DFT results

| compound | system | theory | bond length from Cd to F [Å] |
|---|---|---|---|
| [CdF4]²⁻ anion in water | tetrahedral coordination, spin singlet | B3LYP-D4/C-PCM with no outer waters | 2.153 |